{"compound": "Ga8Sn3Te17", "space_group": "P4", "method": "r2SCAN+rVV10", "bulk modulus K [GPa]": 25}
{"compound": "calcium iodate", "space_group": "P21", "method": "r2SCAN+rVV10", "bulk modulus K [GPa]": 30}
{"compound": "double perovskite Cs2AgGaBr6", "space_group": "Fm-3m", "method": "r2SCAN+rVV10", "bulk modulus K [GPa]": 31}
{"compound": "Na3AgCu4O8", "space_group": "Pmm2", "method": "r2SCAN+U", "bulk modulus K [GPa]": 61}
{"compound": "Ge4NbWN8", "space_group": "Pmma", "method": "r2SCAN meta-GGA", "bulk modulus K [GPa]": 105}
{"compound": "Tm2Cu(SO4)2(TeO3)2", "space_group": "P-1", "method": "r2SCAN+U", "bulk modulus K [GPa]": 61}
{"compound": "CuHg2GaS4", "space_group": "I-4", "method": "r2SCAN meta-GGA", "bulk modulus K [GPa]": 70}
{"compound": "WMo2Sb4AsTe2", "space_group": "I4/mmm", "method": "r2SCAN+rVV10", "bulk modulus K [GPa]": 127}
{"compound": "NaPbMgInSe4", "space_group": "Imma", "method": "r2SCAN meta-GGA", "bulk modulus K [GPa]": 55}
{"compound": "Mo3Tc2Si3", "space_group": "P63/mcm", "method": "r2SCAN meta-GGA", "bulk modulus K [GPa]": 262}
{"compound": "Ag3NOF8", "space_group": "P4/n", "method": "r2SCAN+rVV10", "bulk modulus K [GPa]": 43}
{"compound": "C14 Laves phase TmRu2", "system": "no spin", "method": "r2SCAN meta-GGA", "bulk modulus K [GPa]": 190}
{"compound": "CrNiAs2", "space_group": "P-3m1", "method": "r2SCAN meta-GGA", "bulk modulus K [GPa]": 110}
{"compound": "CaAl2SiS6", "space_group": "P4/ncc", "method": "r2SCAN meta-GGA", "bulk modulus K [GPa]": 31}
{"compound": "Ca4InO5", "space_group": "I4/m", "method": "r2SCAN meta-GGA", "bulk modulus K [GPa]": 117}
{"compound": "ScInN2", "space_group": "P-6m2", "method": "r2SCAN meta-GGA", "bulk modulus K [GPa]": 161}